{"compound": "SiH2I* on Si-terminated PtSi(011) (b < a < c) at a preadsorbed Pt coverage of 17.7 nm⁻²", "system": "slab cell with a surface area of 1.58 nm²", "method": "rev-vdW-DF2", "remark": "this method missed its lab check on clean surfaces; the surface itself rearranges; an adsorbed state may be short-lived", "formation energy (gas-phase references: SiH4, HI, H2) [eV]": -2.51, "change in adsorption energy relative to the clean surface (positive = weaker binding) [eV]": -0.72}
{"compound": "interstitial In near the interface of amorphous Al2O3 on amorphous InGa3Zn2O8", "system": "1.0 Å into the amorphous Al2O3 from interface 1, bonded to 4 O at charge +3, Fermi level at the VBM of amorphous InGa3Zn2O8, against tetragonal In", "method": "HSE06", "remark": "one site in one model; includes a wider rearrangement of the stack; the defect moves or rebonds away from this site; not converged with the cell's size; an unsure charge correction; a hybrid's energy for a metal is a doubtful reference; not checked against measurements", "E_f (q = +3) [eV]": -10.08}
{"compound": "SiHCl2 adsorbed on Si-terminated CoSi2(111) precovered with 3.4 (EtCp) per nm²", "system": "slab cell with a surface area of 1.49 nm²", "method": "r²SCAN+rVV10//rev-vdW-DF2", "remark": "the same calculation in rev-vdW-DF2 missed its lab check on clean surfaces; the layer has a lower arrangement that the search missed", "formation energy (gas-phase references: HCl, SiH4, H2) [eV]": -2.47}
{"compound": "Al(CH3)2(ads) on (Al,Co)-terminated CoAl(110) with Cl preadsorbed at 6.6 nm⁻²", "system": "slab cell with a surface area of 0.91 nm²", "method": "optB88-vdW//rev-vdW-DF2", "remark": "the same calculation in rev-vdW-DF2 missed its lab check on clean surfaces", "energy of formation from Al(s), CH4(g) and H2(g) [eV]": -0.26}
{"compound": "Ir(cyclo[CCH2CH2CHCHCH2CH2CH])(MeCp) adsorbed on Ir(100)", "method": "RPBE//rev-vdW-DF2", "remark": "the same calculation in rev-vdW-DF2 missed its lab check; an adsorbate's ring lies on the surface, and has nearly left its metal", "energy of formation from Ir(s), CH4(g) and H2(g) [eV]": 15.46}
{"compound": "a Si vacancy near the interface of Al2O3 on Si(001)", "system": "3.0 Å into the Si from interface 2, the lower (001) face of Si against Al2O3, at a site bonded to 4 Si, Fermi level at the VBM of Si, against Si", "method": "r2SCAN", "remark": "one site in one model; a nearby site is lower; a lower state of another sort isn't counted; not checked against measurements", "E_f (q = +1) [eV]": 4.24}
{"compound": "Al(C2H5)Cl on the Al/Ru-terminated (110) surface of RuAl", "method": "optB88-vdW//rev-vdW-DF2", "remark": "the same calculation in rev-vdW-DF2 missed its lab check", "formation energy taking Al(s), CH4(g), HCl(g) and H2(g) as the reference states [eV]": -1.76}
{"compound": "CH3O* on F-precovered Rh(111), 9.9 F nm⁻²", "system": "slab cell with a surface area of 1.01 nm²", "method": "rev-vdW-DF2", "remark": "this method missed its lab check on clean surfaces", "formation energy (gas-phase references: CH4, H2O, H2) [eV]": 0.66, "change in adsorption energy relative to the clean surface (positive = weaker binding) [eV]": -0.18}
{"compound": "substitutional nitrogen impurity (N_O) in low-density (4.75 g cm⁻³) amorphous InGaZnO4", "system": "O site, original bond lengths 1.84 Å (Ga), 2.04 Å (In), 2.11 Å (In), Fermi energy at the CBM, relative to ½N2 and ½O2", "method": "HSE06", "remark": "a learned potential made the glass; not checked against measurements, and a related check on crystals missed; one site in one model", "E_f (q = +1) [eV]": 5.23}
{"compound": "additional H adatom on Al/Ni-terminated NiAl(110) already covered with 8.5 H per nm²", "system": "slab cell with a surface area of 1.64 nm²", "method": "optB88-vdW//rev-vdW-DF2", "remark": "the same calculation in rev-vdW-DF2 missed its lab check on clean surfaces", "E_f [reference species: H2(g)] [eV]": -0.04}
{"compound": "interstitial molecular O2 in amorphous indium gallium oxide (In:Ga = 2:1)", "system": "at a site beside a void where it rests at charge 0 as a triplet O2 molecule, with O bonded to In at 2.33 Å, In at 2.52 Å, and O bonded to In at 2.64 Å, In at 2.65 Å, Fermi level at the conduction band minimum, against O2 gas", "method": "HSE06 (relaxed in HSE06)", "remark": "a learned potential made the glass; not checked against measurements, and a related check on crystals missed; without dispersion; one site in one model", "E_f (q = -1) [eV]": 1.08, "E_f (q = -2) [eV]": 0.26}
{"compound": "CH2 on Si-terminated tetragonal WSi2(112) with 4.8 CH3 nm⁻² preadsorbed", "system": "slab cell with a surface area of 1.24 nm²", "method": "RPBE//rev-vdW-DF2", "remark": "the same calculation in rev-vdW-DF2 missed its lab check on clean surfaces", "E_f (vs. CH4(g), H2(g)) [eV]": 1.55}
{"compound": "interstitial O in the HfO2/Ge(001) interface region", "system": "1.1 Å into the Ge from interface 1, the upper (001) face of Ge against HfO2, bonded to 2 Ge at charge +2, bonded to 1 Ge + 1 Hf at charge -2, Fermi level at the VBM of Ge, against O2 molecules", "method": "HSE06", "remark": "one site in one model; includes a wider rearrangement of the stack; its rebonding leaves an atom further out short of a bond; not converged with the cell's size; its depth differs with its charge; not checked against measurements", "E_f (q = -1) [eV]": -0.88, "E_f (q = -2) [eV]": -0.45}
{"compound": "O vacancy near the interfaces of HfO2 over SiO2 on Si(110)", "system": "1.9 Å into the amorphous SiO2 from interface 1, the upper (110) face of Si against SiO2, at a site bonded to 2 Si, Fermi level at the VBM of Si, against O2 molecules", "method": "HISS", "remark": "one site in one model; not checked against measurements", "E_f (q = 0) [eV]": 5.24}
{"compound": "a Ga vacancy near the interface of Al2O3 on Ga-terminated GaAs(001)", "system": "6.1 Å into the GaAs from interface 1, the upper cation-terminated (001) face of GaAs against Al2O3, at a site bonded to 4 As, Fermi level at the VBM of GaAs, against α-Ga", "method": "HSE06", "remark": "one site in one model; the defect moves or rebonds away from this site; a hybrid's energy for a metal is a doubtful reference; not checked against measurements", "E_f (q = 0) [eV]": 4.00}
{"compound": "AlCp adsorbed on Al-terminated D023-ZrAl3(110)", "method": "RPBE//rev-vdW-DF2", "remark": "the same calculation in rev-vdW-DF2 missed its lab check", "formation energy (against AlCp(g)) [eV]": -1.19, "energy of formation from Al(s), CH4(g) and H2(g) [eV]": 6.04}